DFT results

PBE+D3(BJ) predicts that K4P3 (Cmcm) (on the lattice of K4As3) has a N(E) within ~0.4 eV of EF of 0.268 states/eV per atom. DFT (LDA) gives alpha-pentatantalum trisilicide (I4/mcm) (+0.5% biaxial strain in the (001) plane) a N(E) within ~0.4 eV of EF of 0.364 states/eV per atom, an E_strained − E_unstrained of 1.055 meV/atom and a ⟨σ∥⟩ (tension positive) of 2.217 GPa. DFT (LDA) gives Ru₂CoNiSi₈ (R3̄m) a N(E) within ~0.4 eV of EF of 0.391 states/eV per atom. DFT (PBEsol) predicts that Ta3NbS10 (P4mm) (at 2 GPa) has a N(E) within ~0.4 eV of EF of 0.438 states/eV per atom. DFT (r2SCAN) gives WGeSi (Amm2) a N(E) within ~0.4 eV of EF of 0.138 states/eV per atom. DFT (r2SCAN) gives Nb₃W₃Co₆Pt (Cm) a N(E) within ~0.4 eV of EF of 0.965 states/eV per atom. PBE+D3(BJ) predicts that NbMo₃S₇Se (P3m1) (at 2 GPa) has a N(E) within ~0.4 eV of EF of 0.196 states/eV per atom. GFN1-xTB (tight binding) predicts that W₂MoReS₈ (P3m1) (-1.2% uniaxial strain along [11-20]) has a N(E) within ~0.4 eV of EF of 0.282 states/eV per atom. r2SCAN+rVV10 predicts that W₃GeO₈ (Pmmm) has a N(E) within ~0.4 eV of EF of 0.377 states/eV per atom. DFT (PBEsol) predicts that Ni8GeSi7 (Cm) (-1% biaxial strain in the (001) plane) has a N(E) within ~0.4 eV of EF of 0.272 states/eV per atom, an E_strained − E_unstrained of 2.266 meV/atom and a ⟨σ∥⟩ (tension positive) of -3.062 GPa. optB88-vdW predicts that Co₅O₈ (F4̄3m) (remark: doubtful) has a N(E) within ~0.4 eV of EF of 0.673 states/eV per atom and a DOS spin polarization near EF of -49.39 %. DFT (r2SCAN) predicts that Ta3Nb5N8 (P3m1) (+3% biaxial strain in the (0001) plane) has a N(E) within ~0.4 eV of EF of 0.095 states/eV per atom, an E_strained − E_unstrained of 44.94 meV/atom and a ⟨σ∥⟩ (tension positive) of 21.11 GPa.